Task: estimate the HSE06@PBE result for La5AlO9 (R3).
Answer: calculated smallest direct gap 5.971 eV

Q: What does DFT (PBEsol) give for ordered K0.5Li0.5TaO3 (R32) (under 1.5 GPa)?
A: The calculated smallest direct gap is 2.628 eV.

Q: What does HSE06@PBE give for a sheet of SnMgO2?
A: The calculated smallest direct gap is 3.285 eV.

Q: What does HSE06@PBE give for Li2GeMoO6 (R-3) (sheared by +3% between the [11-20] and [1-100] axes)?
A: The calculated smallest direct gap is 4.327 eV.